Task: estimate the derived from HSE06, and from the study of doping limits (r²SCAN+rVV10, against HSE06's band edges) result for ZnY2Se4 (space group Pnma).
Answer: Fermi energy range ΔE_F between the two doping limits 2.07 eV

Task: estimate the DFT (PBEsol) result for Ni2LiSi2 (space group I4/mmm).
Answer: G-modulus 29 GPa and Young's modulus 81 GPa

Task: estimate the DFT (r2SCAN) result for CaMoO3 (space group Pnma) (no spin).
Answer: enthalpy of formation -2.6 eV atom⁻¹
In experiments on CaMoO3 (Pnma), the formation enthalpy is -1238 kJ/mol.

Task: estimate the DFT (r2SCAN) result for CrHgO4 (space group Pmn21).
Answer: net magnetic moment μ 0.0 μB/atom

Q: What does DFT (r2SCAN) give for antiperovskite InLa3O (space group Pm-3m)?
A: The net magnetic moment μ is 0.0 μB/atom.

Task: estimate the r²SCAN+rVV10 result for MoNbInO7 (space group P21/m).
Answer: bulk modulus 104 GPa

Q: What does hybrid DFT (HSE06) give for Zn2InPN4 (space group Pmn21)?
A: The enthalpy of formation is -0.4 eV atom⁻¹.

Task: estimate the r²SCAN+rVV10 result for Cs4Ga3BTe8 (space group Cc).
Answer: bulk modulus 22 GPa